Simulation summary

| Compound | Symmetry | System | Method | Result |
|---|---|---|---|---|
| tetragonal BiSc2InN4 | P4/mmm, No. 123 | on the lattice of YSc2InN4 | SevenNet-0 (machine-learned potential) | Voigt–Reuss–Hill shear modulus 86.74 GPa; Young's modulus (Voigt–Reuss–Hill average) 227.9 GPa; single-crystal elastic constant C11 363.2 GPa; single-crystal elastic constant C12 108.2 GPa; single-crystal elastic constant C13 134.0 GPa; single-crystal elastic constant C33 356.6 GPa |
| monoclinic Hg2Zn2SeTe3 | Pm, No. 6 | -1% biaxial strain in the (001) plane | Stillinger-Weber (force field) | strain energy Es 1.403 meV atom⁻¹; ⟨σ∥⟩ (tension positive) -0.777 GPa |
| PbIn2O4 | Ama2 | - | PET-MAD-S 1.6 (machine-learned potential) | mean atomic volume 18.3 A^3/atom |
| monoclinic WPtPd2Si4 | Pm, No. 6 | - | PET-OMat-S (machine-learned potential) | compression modulus 159 GPa |
| tetragonal Ti2NbW3Al10 | P4mm, No. 99 | - | PET-OMAD-S (machine-learned potential) | mean atomic volume 15.2 A^3/atom |
| tetragonal Bi2TiAlO6 | P4/mmm, No. 123 | at 9 GPa | PBE+U | DOS at EF 0.306 states/eV per atom |
| orthorhombic MnFe2CoNi8 | Pmm2, No. 25 | +1.2% uniaxial strain along [010] | RPBE | DOS near EF (about ±0.4 eV) 0.790 states/eV per atom; spin polarization near the Fermi level -41.53 %; largest single-site spin moment (m_max) 3.389 Bohr magnetons |
| cubic perovskite BaMoO3 | Pm-3m, No. 221 | +2% biaxial strain in the (110) plane | rev-vdW-DF2 | mean atomic volume 13.6 A^3/atom |